Computed values

When tetragonal Ca₃BN₃ in #123 is calculated with PBEsol, the energy of formation is -1.16 eV per atom.

When tetragonal La₂Rh₄NiPdB₂ in #139 is calculated with vdW-DF3-opt2, the volume is 15.3 Å³ per atom.